Calculated properties

1. Cs5PaS5 [C2]: r2SCAN+rVV10 band centre from the valence band top (filled shells, S 3p) -1.03 eV
2. Rb2MoAs2O9 [P-1]: r2SCAN + SOC valence spin splitting 0.00 meV, valence spin splitting coefficient α 0.00 eV Å, conduction spin splitting 0.00 meV, conduction spin splitting coefficient α 0.00 eV Å
3. barium strontium molybdenum oxide (Ba₂SrMoO₆) [#14]: DFT (r2SCAN) nearest neighbours (Mo–O) 1.93 Å, nearest neighbours (Sr–O) 2.43 Å, nearest neighbours (Ba–O) 2.69 Å
4. Rb2FeCl2F2 [C2/m]: r2SCAN+U nearest neighbours (Fe–F) 1.91 Å, nearest neighbours (Fe–Cl) 2.66 Å, nearest neighbours (Rb–F) 2.70 Å
5. bismuth nickel uranium oxide (BiNiUO₆) [#147]: hybrid DFT (HSE06) theoretical least direct gap 1.77 eV, theoretical band gap with spin-orbit coupling 1.37 eV
6. ZrPd6Pt5 [Immm]: DFT (r2SCAN) colour CIELAB (L*) 85, colour CIELAB (a*) 0.00, colour CIELAB (b*) 5, colour CIELAB (C*) 5
7. lanthanum vanadium oxide (LaVO₃) [#74]: r2SCAN+U electrons per atom (filled shells, O 2p) 4.9, band centre from the valence band top (filled shells, O 2p) -4.23 eV
8. zirconium vanadium arsenide (ZrVAs) [#139]: DFT (r2SCAN) log moment slope with log volume 4.14, hydrostatic bulk modulus 145 GPa
9. PbRhIO₆ [#149]: DFT (r2SCAN) energy of formation -0.77 eV/atom
10. Ti2CBi [P63/mmc]: DFT (r2SCAN) field gradient Vzz (Bi) -62.5 ×10²¹ V/m², field gradient's asymmetry (Bi) 0.00, quadrupole coupling size (Bi) 637 MHz, highest NQR line (Bi) 106 MHz
11. lanthanum nickel germanide (La₅Ni₂Ge₅) [#12]: DFT (r2SCAN) permittivity at 633 nm (ε1) 3.0, permittivity at 633 nm (ε2) 16
12. TmCuAl [P-62m]: DFT (r2SCAN) field gradient Vzz (Al) 0.61 ×10²¹ V/m², field gradient's asymmetry (Al) 0.04, quadrupole coupling size (Al) 2.15 MHz, highest NQR line (Al) 0.645 MHz
13. Pb3O2(CO3) [Pnma]: r2SCAN+rVV10 nearest neighbours (C–O) 1.28 Å, nearest neighbours (Pb–O) 2.21 Å
14. V-Pd-Au compound VPdAu [#15]: DFT (r2SCAN) volume 15.6 Å³/atom
15. Sb [I41/amd], 121Sb Mössbauer spectrum: r2SCAN+rVV10 isomer shift against InSb (Sb) -3.48 mm/s, quadrupole coupling (Sb) -0.53 mm/s, field gradient Vzz (Sb) 1.21 ×10²¹ V/m², field gradient's asymmetry (Sb) 0.00
16. calcium silver arsenide (CaAgAs) [#189]: DFT (r2SCAN) interband ε2 (0.5 eV) 2.8, interband ε2 (0.75 eV) 2.1, interband ε2 (1 eV) 2.6, interband ε2 (1.25 eV) 3.1, interband ε2 (1.5 eV) 7.2, interband ε2 (2 eV) 6.2